Computed values

compound  space group  case  theory  formation energy E_f [eV]
MgSeTe₂Zn₂  P3m1  neutral Zn antisite on the Te site (ZnTe) (next to 3 Mg and 1 Zn), 24-atom cell, from the pure elements  PET-OMat-S (machine-learned potential)  3.38
AsGa₆P₄Sb  Pm  neutral Sb antisite on the Ga site (SbGa) (site 4 of 6), 24-atom cell, from the pure elements  MACE-MPA-0 (machine-learned potential)  1.57